DFT results

orthorhombic AlMnF5 (space group Cmcm, no. 63), Ge incorporated on the Al sublattice (GeAl), 1 out of 6 by optPBE-vdW (remark: doubtful: it includes the strain energy of another functional's geometry) => substitutional energy 6.78 eV
LaY3N4 (space group Pm-3m) by rSCAN (remark: doubtful: it includes the strain energy of another functional's geometry) => energy relative to the composition-weighted average of LaN and YN in their Fm-3m forms 81.08 meV per atom
Sc3S2 (space group R-3m), (11-20) surface, 7.1 Å film by DFT-r2SCAN => calculated E_g 0.00 eV
orthorhombic InNa5O4 (0 1 0) surface (space group Pmmn, no. 59), 15.2 Å thin film by DFT-r2SCAN => γ_surf 0.80 J/m2
orthorhombic Nb5Ti5Si6 (space group Amm2, no. 38), Mn incorporated on the Nb sublattice (MnNb) (next to 6 Nb, 5 Si and 4 Ti), 1 out of 10 by DFT-HSE06 => density of states within about 0.4 eV of the Fermi energy 0.529 states/eV per atom, spin polarization near E_F -4.22 %, total spin moment per cell 4.021 μB, largest atomic spin magnetic moment 4.137 μB
La8Ir3PdAu4 (space group R-3m), neutral Ir vacancy, 32-atom cell by DFT-HSE06 => density of states within about 0.4 eV of the Fermi energy 0.557 states/eV per atom
monoclinic Mg6STe3Se2 (space group C2/m, no. 12) by DFT-PBEsol (remark: doubtful) => electron band mass 0.26 m₀
monoclinic CuAl3Ti (space group Cm, no. 8) by DFT-PBEsol => volume 14.9 Å^3/atom